Computed values

r2SCAN gives TaSnSe2 (tantalum tin selenide) (#187) a volume of 23.6 Å³ per atom.
PBEsol gives As4Rh4S3Se (#8) a volume of 16.8 Å³ per atom.
LDA gives ordered In0.8Al0.2P (#44) a volume of 23.8 Å³ per atom.
r2SCAN gives RbNa2AgO2 (rubidium sodium silver oxide) (#58) a volume of 18.9 Å³ per atom.